DFT results

PET-MAD-S 1.6 (machine-learned potential) gives InGa2Sb2As (space group Cm) (remark: without LO-TO splitting) a highest optical phonon frequency at Γ of 243 cm-1. DFT (PBEsol) predicts that In2AlP2Sb (space group Imm2) ((001) biaxial strain, ε = -3%) has an atomic volume of 25.6 Å3/atom.